AgCu₂AsSe₃S (Cm, no. 8) | HSE06 (remark: doubtful: it includes the strain energy of another functional's geometry) | energy of mixing from AgCu2AsS4 and AgCu2AsSe4 in the I-42m structure: 1.762 meV/atom